1. TiN(111) with a mixed O/OH termination (O:OH = 2:1) filling all sites of the next N layer, C atom (in a molecule with no bond to the surface; bonded to 3 H and O) of intact adsorbed MeOH, surface concentration Γ = 1.08 nm⁻²: PBEsol ΔSCF on r2SCAN+rVV10 geometries (remark: its lab check passed, but had no case like this; an idealized termination; the hole is probably overscreened in this small cell; a charge-transfer final state, so the main line may lie higher) C 1s binding energy (referenced to the Fermi level, calibrated to one measured line) 287.28 eV
2. SiO2(101) (α-cristobalite, single SiOH: 4.9 nm⁻²), C atom (in C5H5FeO3; bonded to H, 2 C and Fe; one of 3 alike) of the adsorbed product of the step O-Fe(C5H5)* + O3 → O-Fe(C5H5O3)* (earlier: FeCp2 binds at O-H and loses Cp as CpH), surface concentration Γ = 0.61 nm⁻²: PBEsol ΔSCF on r2SCAN+rVV10 geometries (remark: its lab check passed, but had no case like this; the product may have lower forms; less sure, as electrons probably drifted into a level that the hole pulls down) C 1s binding energy (referenced to the vacuum level of the adsorbate-free surface, calibrated to one measured line) 290.40 eV
3. clean α-Al2O3(0001), C atom (bonded to 3 H and C; one of 2 alike) of intact adsorbed HNEt2, surface concentration Γ = 0.73 nm⁻²: HSE06 ΔSCF on r2SCAN+rVV10 geometries C 1s binding energy (referenced to the vacuum level of the adsorbate-free surface, calibrated to one measured line) 290.24 eV
4. amorphous InGaZnO4 surface with OH at an areal density of 6.9 nm⁻², C atom (in C2H5Ga; bonded to 3 H and C) of the adsorbed product of the step O-H* + O-GaEt2* → (O)2GaEt* + C2H6 (earlier: GaEt3 binds at O-H and loses Et as C2H6), surface concentration Γ = 0.86 nm⁻²: PBEsol ΔSCF on r2SCAN+rVV10 geometries (remark: its lab check passed, but had no case like this; one small patch, and a learned potential made the glass; the surface is metastable, as it has a lower form; the product may have lower forms) C 1s binding energy (referenced to the vacuum level of the adsorbate-free surface, calibrated to one measured line) 289.31 eV
5. (2×2)-O_hcp/Ru(0001) at θ_O = 0.25, C atom (in C2H5Zn; bonded to 3 H and C) of reacted ZnEt2 (split into C2H5Zn (on Ru) and C2H5 (on Ru)), surface concentration Γ = 0.57 nm⁻²: PBEsol ΔSCF on r2SCAN+rVV10 geometries (remark: its lab check passed, but had no case like this; other products may be lower) C 1s binding energy (referenced to the Fermi level, calibrated to one measured line) 284.00 eV
6. fluorinated monoclinic HfO2(001), with 7.6 bridging F per nm², C atom (bonded to 2 H and C, and to Hf of the surface) of intact adsorbed C2H4, coverage 0.95 per nm²: PBEsol ΔSCF on r2SCAN+rVV10 geometries (remark: its lab check passed, but had no case like this; one of several forms of this termination; the surface is metastable, as it has a lower form) C 1s binding energy (referenced to the vacuum level of the adsorbate-free surface, calibrated to one measured line) 290.56 eV
7. (001)-oriented anatase TiO2 after surface hydroxylation (4.7 × 10¹⁴ terminal OH groups/cm²), C atom (in C8H19O3Ti; bonded to O and 3 C; one of 2 alike) of the adsorbed product of the step O-Ti(OtBu)3* + H2O → O-Ti(OH)(OtBu)2* + tBuOH (earlier: Ti(OtBu)4 binds at O-H and loses OtBu as tBuOH), surface concentration Γ = 0.78 nm⁻²: r2SCAN ΔSCF on r2SCAN+rVV10 geometries (remark: its lab check passed, but had no case like this; the real surface's full reconstruction is left out; the product may have lower forms) C 1s binding energy (referenced to the vacuum level of the adsorbate-free surface, calibrated to one measured line) 291.91 eV
8. clean In0.5Ga0.5As(110), C atom (bonded to 3 H and C; one of 2 alike) of intact adsorbed iPrOH, surface concentration Γ = 0.69 nm⁻²: HSE06 ΔSCF on r2SCAN+rVV10 geometries (remark: its lab check passed, but had no case like this; the alloy is an ordered stand-in) C 1s binding energy (referenced to the vacuum level of the adsorbate-free surface, calibrated to one measured line) 290.17 eV
9. fluorinated wurtzite ZnO(10-10) with 11.9 F per nm², C atom (bonded to 3 H and C; one of 2 alike) of intact adsorbed iPrOH, surface concentration Γ = 0.75 nm⁻²: r2SCAN ΔSCF on r2SCAN+rVV10 geometries (remark: its lab check passed, but had no case like this; the surface is metastable, as it has a lower form; a bond of the surface opens) C 1s binding energy (referenced to the vacuum level of the adsorbate-free surface, calibrated to one measured line) 291.07 eV
10. silicon (100) surface (2×1) whose dimers each carry one hydrogen atom and one OH group, with all the groups on the same side of the row, C atom (in a molecule with no bond to the surface; bonded to 3 H and N; one of 6 alike) of intact adsorbed HfCp(NMe2)3, surface concentration Γ = 0.85 nm⁻²: PBEsol ΔSCF on r2SCAN+rVV10 geometries (remark: its lab check passed, but had no case like this; the surface is metastable, as it has a lower form) C 1s binding energy (referenced to the vacuum level of the adsorbate-free surface, calibrated to one measured line) 290.34 eV
11. bare Ge(100), with buckled dimers (p(2×2)), C atom (bonded to 3 C and Ru) of intact adsorbed Ru(EtCp)2, coverage 0.78 per nm²: PBEsol ΔSCF on r2SCAN+rVV10 geometries (remark: its lab check passed, but had no case like this; partly dissociated, with a bond stretched by over 18%; less sure, as electrons probably drifted into a level that the hole pulls down) C 1s binding energy (referenced to the vacuum level of the adsorbate-free surface, calibrated to one measured line) 290.05 eV
12. 0.5 ML O(3-fold hollow)/W(110)-(2×1), C atom (in C2H6N; bonded to 3 H and N; one of 2 alike) of the adsorbed product of the step Ti(NMe2)4 → Ti(NMe2)3* + NMe2*, surface concentration Γ = 0.88 nm⁻²: PBEsol ΔSCF on r2SCAN+rVV10 geometries (remark: its lab check passed, but had no case like this; the product may have lower forms) C 1s binding energy (referenced to the Fermi level, calibrated to one measured line) 285.23 eV
13. bare NiSi(010), in the setting Pnma, whose b is the shortest axis, C atom (bonded to H and 2 C, and to Ni of the surface) of intact adsorbed Ru(EtCp)2, coverage 0.44 per nm²: RPBE ΔSCF on r2SCAN+rVV10 geometries (remark: its lab check passed, but had no case like this; the thin slab distorts; the surface is metastable, as it has a lower form; partly dissociated, with a bond stretched by over 18%) C 1s binding energy (referenced to the Fermi level, calibrated to one measured line) 284.13 eV
14. clean Ta(110), C atom (in C14H17Ru; bonded to 3 C and Ru; one of 2 alike) of reacted Ru(EtCp)2 (split into C14H17Ru (on Ta) and H (on Ta)), surface concentration Γ = 0.81 nm⁻²: PBEsol ΔSCF on r2SCAN+rVV10 geometries (remark: its lab check passed, but had no case like this; other products may be lower) C 1s binding energy (referenced to the Fermi level, calibrated to one measured line) 284.68 eV
15. pristine C54 TiSi2(001), C atom (bonded to H, 2 C and Hf, and to Ti of the surface) of intact adsorbed HfCp(NMe2)3, surface concentration Γ = 0.64 nm⁻²: RPBE ΔSCF on r2SCAN+rVV10 geometries (remark: its lab check passed, but had no case like this; the thin slab distorts; the surface is metastable, as it has a lower form; partly dissociated, with a bond stretched by over 18%; at best metastable, as a reacted form is lower) C 1s binding energy (referenced to the Fermi level, calibrated to one measured line) 284.33 eV
16. clean β-Si3N4(0001) slab, C atom (bonded to 3 H and N; C-N 1.44 Å; one of 2 alike) of intact adsorbed Ti(NMe2)4, surface concentration Γ = 0.67 nm⁻²: PBEsol ΔSCF on r2SCAN+rVV10 geometries (remark: its lab check passed, but had no case like this; the surface is metastable, as it has a lower form; at best metastable, as a reacted form is lower) C 1s binding energy (referenced to the vacuum level of the adsorbate-free surface, calibrated to one measured line) 292.53 eV
17. clean Rh(111), C atom (in C2H4; bonded to 2 H and C, and to Rh of the surface; one of 2 alike) of the adsorbed product of the step Et* → CH2=CH2* + H* (earlier: Et is adsorbed alone), surface concentration Γ = 1.01 nm⁻²: RPBE ΔSCF on r2SCAN+rVV10 geometries (remark: the product may have lower forms) C 1s binding energy (referenced to the Fermi level, calibrated to one measured line) 283.76 eV
18. clean Cu(111), C atom (bonded to H, 2 C and Sc; one of 10 alike) of intact adsorbed ScCp3, surface concentration Γ = 1.14 nm⁻²: RPBE ΔSCF on r2SCAN+rVV10 geometries (remark: its lab check passed, but had no case like this; partly dissociated, with a bond stretched by over 18%; a charge-transfer final state, so the main line may lie higher) C 1s binding energy (referenced to the Fermi level, calibrated to one measured line) 284.80 eV
19. OH-terminated m-ZrO2(-111) (4.5 bridging OH nm⁻²), C atom (in C6H17HfN2O; bonded to 3 H and C; one of 2 alike) of the adsorbed product of the step O-Hf(NEtMe)3* + H2O → O-Hf(NEtMe)2(OH)* + HNEtMe (earlier: Hf(NEtMe)4 binds at O-H and loses NEtMe as HNEtMe), surface concentration Γ = 0.75 nm⁻²: HSE06 ΔSCF on r2SCAN+rVV10 geometries (remark: its lab check passed, but had no case like this; the product may have lower forms) C 1s binding energy (referenced to the vacuum level of the adsorbate-free surface, calibrated to one measured line) 289.30 eV